{"compound": "SrHf3As4", "space_group": "P63/mmc", "system": "neutral As vacancy (next to 6 Hf), 48-atom cell, from the pure elements", "method": "rev-vdW-DF2", "remark": "doubtful: it includes the strain energy of another functional's geometry", "energy of formation [eV]": 3.00}
{"compound": "double perovskite Rb2NaInF6", "system": "neutral lithium interstitial (Li_i), 30-site supercell, all Δμ = 0 relative to the elemental phases", "method": "DFT-HSE06", "remark": "doubtful: it includes the strain energy of another functional's geometry", "energy of formation [eV]": 1.03}
{"compound": "PdGeTe", "space_group": "P213", "system": "neutral palladium-on-tellurium antisite (Pd_Te), 24-site supercell, all Δμ = 0 relative to the elemental phases", "method": "DFT-PBEsol", "energy of formation [eV]": 1.46}
{"compound": "Ti3Cr2Si3", "space_group": "P63/mcm", "system": "neutral missing silicon atom (v_Si), 32-site supercell, all Δμ = 0 relative to the elemental phases", "method": "MACE-MPA-0 (machine-learned potential)", "energy of formation [eV]": 3.33}